{"formula": "amorphous TiO2 with 4.1 OH per 100 Å² of surface", "case": "tetrakis(dimethylamido)titanium adsorbed on a full inhibitor layer of aniline (bound by aniline + OH* → C6H6N* + H2O; 2.7 per nm²), 1.46 nm² periodic slab model", "xc": "r²SCAN+rVV10", "remark": "it binds more strongly between the inhibitors; one patch of a glass that a learned potential made", "d_min(H_molecule–Ti_surface) [angstrom]": 2.37, "vertical distance of the precursor's Ti above the undisturbed layer's highest heavy atom [angstrom]": -0.8, "sum of the Bader net atomic charges over the adsorbed molecule [e]": 0.03}
{"formula": "pristine TiN(100)", "case": "(2,4-dimethylpentadienyl)(ethylcyclopentadienyl)ruthenium adsorbed on a full inhibitor layer of bis(dimethylamino)dimethylsilane (bound by SiMe2(NMe2)2 → SiC4H12N* + C2H6N*; 1.1 per nm²), less one molecule per cell,, 1.78 nm² periodic slab model", "xc": "r²SCAN+rVV10", "remark": "its electronic state is in doubt", "d_min(H_molecule–Ti_surface) [angstrom]": 2.52, "vertical distance of the precursor's Ru above the undisturbed layer's highest heavy atom [angstrom]": 1.6, "sum of the Bader net atomic charges over the adsorbed molecule [e]": -0.08}